| Formula | Case | Method | Remark | Result |
|---|---|---|---|---|
| amorphous In-Ga-Zn oxide (In:Ga:Zn = 5:1:6) | Zn atom (bonded to 4 O; 3.24 Å from the defect) at an O vacancy (charge +2; the missing O was bonded to 4 In; nearest metals In at 1.7 Å, In at 2.1 Å, In at 2.3 Å, In at 2.5 Å and Zn at 3.2 Å) | LAK on r2SCAN geometries | such values missed their lab check; a learned potential made the glass; includes a lasting rearrangement of the glass | electric quadrupole interaction constant C_Q(⁶⁷Zn) 44.0 MHz |
| H atom loss from gaseous CoH(CO)4 to form Co(CO)4 | - | B2GP-PLYP-D3(BJ)//ωB97X-D3(BJ) | not checked against measurements; the double hybrid and the other functionals disagree; spin-contaminated | dissociation energy at 0 K 3.97 eV |
| gas-phase dissociative ionization e⁻ + WCp(CO)2(NO) → WCp(CO)2 + NO⁺ + 2 e⁻ | - | PBE0-D3(BJ)//ωB97X-D3(BJ) | not checked against measurements; a ground state's spin is unsure | thermochemical threshold at 0 K 13.71 eV |
| elementary step CHCNH2* → CCNH2* + H* at the Ni/Si-terminated (111) surface of NiSi | - | harmonic transition-state theory on r2SCAN+rVV10//rev-vdW-DF2 | the same calculation in rev-vdW-DF2 missed its lab check on barriers | log10(k_1/s⁻¹), forward step, T = 200 °C -5.0; log10(k_1/s⁻¹), forward step, T = 300 °C -1.8; log10(k_1/s⁻¹), forward step, T = 400 °C 0.4; log₁₀(k_−1/s⁻¹), reverse step, per site with θ = 1 for each reacting adsorbate, T = 300 °C -0.4; log10 of the probability of reaction per surface impingement from the gas at 300 °C 0.0 |
| O vacancy near the interface of a-HfO2 on ML MoS2 | d = 3.1 Å from interface 1 into a-HfO2, local coordination 3 × Hf | r2SCAN+rVV10 | one site in one model; shallow levels aren't counted; a lower structure may be missing | energetically favoured defect charge q throughout the energy gap of single-layer MoS2 2 e |
| SiHF2(a) → SiHF(a) + F(a) on the W(110) facet | - | harmonic transition-state theory on rev-vdW-DF2 | this method missed its lab check on barriers | log10(k_1/s⁻¹), forward step, T = 200 °C 9.7; log10(k_1/s⁻¹), forward step, T = 300 °C 10.2; log10(k_1/s⁻¹), forward step, T = 400 °C 10.6; log₁₀(k_−1/s⁻¹), reverse step, per site with θ = 1 for each reacting adsorbate, T = 300 °C 8.7 |
| asymmetric 26.5° grain boundary (7 -12 4)/(-13 -6 2) (Σ19) in fcc Ir | - | PBEsol | not checked against measurements | γ_GB 2.29 J/m^2 |
| clean (111) facet of Cu | reaction CF3C2H4SH → C3H4F3S* + H* (by S-H scission), slab cell with a surface area of 0.88 nm² | optB88-vdW//r2SCAN+rVV10 | r2SCAN+rVV10 missed its lab check on barriers | activation barrier relative to the adsorbed state 0.52 eV; ΔE_TS (vs. separated reactants) -0.31 eV |
| a Si dangling bond (backed by three Si) near the interface of HfO2 on Si(001) | 0.6 Å into the Si from interface 1, the upper (001) face of Si against HfO2, total charge 0, reaction: Si• + H2O → Si-OH + H | LC-ωPBE + transition-state theory with a kT/h prefactor | one path at one site in one model; the released atom ends up bonded, not free; an end point may not be fully relaxed; more than one step, with one saddle converged; not checked against measurements | lg(k_f/s⁻¹), ZPE-corrected, at 125 °C -4.0; lg(k_f/s⁻¹), ZPE-corrected, at 400 °C 3.1; base-10 logarithm of the reverse rate constant (s⁻¹) including zero-point energy at 125 °C -0.3; base-10 logarithm of the reverse rate constant (s⁻¹) including zero-point energy at 400 °C 5.3 |
| TS for gas-phase activation of HCl by CuI via oxidative addition to form CuHClI | triplet pathway | ωB97X-D3(BJ) | - | imaginary frequency magnitude 216 cm-1; Σq_Hirshfeld (atoms of reactant 1) 0.15 e; integrated spin density on the atoms of reactant 1 1.61 |
| Si(100)-(2×1), with one OH and one H on each dimer, and every OH on the same side of the row | recoil ejection of H from the surface, PKA: outermost H with 1 H–O bond to the surface, direction: outward normal, cell: 1.18 nm², temperature: 0 K | r2SCAN+rVV10 on r2SCAN geometries | the same calculation in r2SCAN missed its lab check on differences between elements' cohesive energies | energy cost of removing a neutral hydrogen atom with all atomic positions fixed 4.61 eV |
| Mo(C6H6)(CO)(g) dissociating to Mo(CO)(g) and C6H6(g) | - | PBE0-D3(BJ)//ωB97X-D3(BJ) | not checked against measurements | dissociation energy at 0 K 2.55 eV |